First-principles data

At the r²SCAN with HSE06 band edges level, crystalline Pt3Ta on amorphous ZrO2 with 2 O/nm² between them (remark: a learned potential made the glass; doubtful) shows a hole injection barrier of 2.955 eV. At the r²SCAN with HSE06 band edges level, Ga3Ir on an a-ZrO2 substrate (remark: a learned potential made the glass; doubtful) shows a hole injection barrier of 4.126 eV.